compound, case, theory, remark, result
amorphous indium gallium zinc oxide with an atomic ratio of In:Ga:Zn = 4:1:1, "In atom (with a share of the trapped electrons; neighbours O at 2.13, 2.23, 2.25 and 2.53 Å; nearest metal In at 2.96 Å; 1.79 Å from the defect) at an O vacancy (charge 0; the missing O was bonded to 4 In; nearest metals In at 1.8 Å, In at 2.1 Å, In at 2.2 Å, In at 2.8 Å and In at 3.5 Å)", LAK on r2SCAN geometries, "such values missed their lab check, which had only other elements; a learned potential made the glass; includes a lasting rearrangement of the glass; the sign means little, as η is near 1", nuclear quadrupole interaction constant C_Q(¹¹⁵In) 274 MHz; EFG asymmetry parameter η 0.97
amorphous In-Zn oxide (In:Zn = 2:1), "In atom (bonded to 5 O and 1 H; to 6 O without the defect; 2.31 Å from the defect) at an O vacancy holding two H (charge +2; as one H on metal and a hydroxyl; the missing O was bonded to 4 In; nearest metals In at 1.9 Å, In at 2.4 Å, In at 2.5 Å, In at 2.9 Å and Zn at 3.5 Å)", LAK on r2SCAN geometries, "such values missed their lab check, which had only other elements; a learned potential made the glass", nuclear quadrupole interaction constant C_Q(¹¹⁵In) 273 MHz